Compound & Case & Method & Remark & Lower bound on the base-10 logarithm of the uptake rate on Ru(0001) relative to SiO$_{2}$ at 150 °C & log10(uptake rate on Ru(0001) / uptake rate on SiO$_{2}$) at 150 °C, upper limit \\
\hline
Ru(0001) (clean) vs. a-SiO$_{2}$ (4.1 OH nm⁻²) & initial uptake of tricarbonyl(1,3-cyclohexadiene)ruthenium after the inhibitor trimethoxy(propyl)silane (100 Pa; a layer with a one-molecule gap in each cell wherever it stays), p$_{precursor}$ = 10 Pa & transition-state theory on optB88-vdW//r2SCAN+rVV10 (no better than guessing on published processes) & r2SCAN+rVV10 missed its lab check on sticking probabilities; first steps on ideal surfaces, not a film's selectivity; one patch of a glass that a learned potential made; the limits are for a further step that takes 1 s or no time; the slab has a lower form; this approach missed its lab check on selectivity; uptake on Ru(0001) may be too high; uptake on SiO2 may be too low & 1.5 & 10.0 \\